formula; space group; system; functional; remark; result
Ag2ZnSiO4; Pc; Se substituting for Zn, 1 in 4; PET-OMat-S+D3(BJ) (machine-learned potential); -; substitution energy E_sub 3.48 eV
InSSb3Te5; Cm; freestanding sheet, 3 layers; r²SCAN+D4; -; computed band gap 0.33 eV
Sc4Pt2AgZn; R-3m; (11-20) surface, 11.6 Å film; AM05; -; average DOS within approximately ±0.2 eV of the Fermi level 0.743 states/eV per atom
Ru5W (10-10) surface; P-62m; 4.1 Å film; HSE; -; computed band gap 0.00 eV
BiFe2O8Sb; Immm; -; HSE; not the ground state; formation enthalpy -1.32 eV atom⁻¹
PSe2Y3 (11-20) surface; P-3m1; 8.0 Å film; r²SCAN; -; "average nearest-neighbor distance ⟨dNN⟩ 2.773 Å; film thickness t from the outermost nuclear positions 6.302 Å; shortest interatomic distance 2.676 Å"
Ba2Cu4SnGe3; C222; Sb substituting for Ge (4-fold site), 1 in 9; r²SCAN; -; substitution energy E_sub -0.40 eV
Al2CTi6; -; (111) slab, about 14 Å thick (on the ordered crystal's own axes), with Ga for the outermost Al; r²SCAN; -; net magnetization 0.46 μB/atom
LiCN4H2O; P-1; sheet, 2 layers; r²SCAN+D4; doubtful; hole effective mass (harmonic mean over directions) 7.901 mₑ
BiGaGe2; I-42d; As on the Ge site (AsGe), 1 in 16; HSE; -; average DOS within approximately ±0.4 eV of the Fermi level 0.148 states/eV per atom
MoW6 (0 0 1) surface; I4/mmm; 11.0 Å film; GGA-PBEsol; -; E_surf 4.31 J/m²
InLa3Mg2 (1 1 0) surface; P4/mmm; 13.8 Å film; r²SCAN; -; average DOS within approximately ±0.2 eV of the Fermi level 0.960 states/eV per atom
Al4AuBa2Ga3; P-4m2; -; HSE; -; average DOS within approximately ±0.4 eV of the Fermi level 0.297 states/eV per atom
O6RuSr2Ti; Fm-3m; -; r²SCAN+rVV10; -; "spin polarization P close to the Fermi level -98.35 %; largest single-site spin moment (m_max) 1.248 μ_B"
Br2HfS2; -; Te on the S site (TeS) (site 2 of 2) in a sheet, 1 in 12; LAK; -; EA 4.16 eV
AlMo6Ti2; C2/m; -; r²SCAN; -; mean atomic volume 15.7 Å3/atom
manganese disulphide; R-3m; -; rev-vdW-DF2; -; net magnetization 0.93 μB/atom
D88 Si3Zr5; -; Mn on the Si site (MnSi), 1 in 12; GGA-PBEsol; -; substitution energy E_sub 3.13 eV
Co4Pt5Zn (1 1 0) surface; P4/mmm; 5.7 Å film; r²SCAN+rVV10; doubtful: it includes the strain energy of another functional's geometry; E_surf 2.41 J/m²
AgBi2S3F; P21/m; (010) surface, 3.9 Å film; r²SCAN; -; "average nearest-neighbor distance ⟨dNN⟩ 2.369 Å; film thickness t from the outermost nuclear positions 3.062 Å; shortest interatomic distance 2.172 Å"
Ir4Ni5; I4/mmm; -; GGA-PBEsol; without LO-TO splitting; highest-frequency Γ mode without LO–TO splitting 257 cm-1
Hf6In2Pd; P-62m; Cd on the In site (CdIn), 1 in 6; GGA-PBEsol; -; average DOS within approximately ±0.4 eV of the Fermi level 0.989 states/eV per atom
AlCaCu; -; (100) slab, about 14 Å thick (on the ordered crystal's own axes), with Ag for the outermost Cu; GGA-PBEsol; -; "average nearest-neighbor distance ⟨dNN⟩ 2.661 Å; separation of the outermost nuclei along the surface normal 13.66 Å; minimum distance d_min from a substitution site to any atom in the rest of the slab 2.527 Å"
Cd3HgS2Se2 (11-20) surface; R3m; 6.3 Å film; r²SCAN; -; ionization energy 5.90 eV